DFT results

With HSE06, we obtain for the H_i–V_Hf pair in baddeleyite-type HfO2 (net spin 0 μB at charge -1 and 1 μB at charge -2, in a metastable form at charge -2) (remark: one charge is never the lowest (negative U); from an extrapolated curve; such values missed their lab check) a relaxation energy (charge -1, from the geometry of charge -2) of 3.09 eV.